According to PBEsol, Al randomly substituted for Ru in AlRu (Pm-3m, no. 221) (11.8 per 100 lattice sites, or 24% of the Ru sites) has a minimum interatomic distance r_min for Ru-Ru pairs of 2.92 Å, a minimum interatomic distance r_min for Ru-Al pairs of 2.42 Å and a minimum interatomic distance r_min for Al-Al pairs of 2.55 Å. According to PBEsol, randomly placed Al vacancies in Ru2Al3 (I4/mmm) (12.0 per 100 lattice sites, or 20% of the Al sites) (remark: the lattice partly rebuilt itself on relaxing; a cell changed shape, which a film might not allow; not fully relaxed) has a minimum interatomic distance r_min for Ru-Ru pairs of 2.27 Å, a minimum interatomic distance r_min for Ru-Al pairs of 2.23 Å and a minimum interatomic distance r_min for Al-Al pairs of 2.49 Å. At the PBEsol level, Si randomly substituted for Ru in RuSi (Pm-3m, no. 221) (11.8 per 100 lattice sites, or 24% of the Ru sites) (remark: the lattice partly rebuilt itself on relaxing; a cell changed shape, which a film might not allow; not fully relaxed) shows a minimum interatomic distance r_min for Ru-Ru pairs of 2.74 Å, a minimum interatomic distance r_min for Ru-Si pairs of 2.24 Å and a minimum interatomic distance r_min for Si-Si pairs of 2.25 Å.